DFT results

Compound; System; Method; Remark; Core-level In 3d binding-energy shift (relative to its element's mean in the defect-free film) [eV]
amorphous indium-zinc oxide (1:2 In:Zn); "In atom (with a share of the trapped electrons; neighbours O at 2.06, 2.18 and 2.23 Å; nearest metal Zn at 2.64 Å; 1.6 Å from the defect) at an O vacancy with one H 4.2 Å away (charge -1; as H on metal; the missing O was bonded to 2 In and 2 Zn; the metals nearest to the vacant site are In at 1.6 Å, Zn at 2.0 Å, Zn at 2.5 Å, In at 3.1 Å and Zn at 3.3 Å)"; LAK ΔSCF on r²SCAN geometries; "not checked against measurements; a learned potential made the glass; it may ionize in a larger cell; metals trap two of the electrons, and in HSE06 such forms are almost never as stable as charge +1; without the cell's charged background, about 0.2 eV higher per unit of positive charge"; -0.48
amorphous indium-zinc oxide (2:1 In:Zn); "In atom (neighbours O at 2.05, 2.22, 2.22, 2.23 and 2.60 Å; H at 1.88 Å; nearest metal In at 3.18 Å; 1.88 Å from the defect) at an O vacancy holding one H (charge +1; as H on metal; the missing O was bonded to 3 In and 1 Zn; nearest metals In at 2.1 Å, In at 2.2 Å, In at 2.5 Å, Zn at 2.7 Å and In at 3.6 Å)"; r²SCAN ΔSCF; "not checked against measurements; a learned potential made the glass; includes a lasting rearrangement of the glass; without the cell's charged background, about 0.2 eV higher per unit of positive charge"; 0.18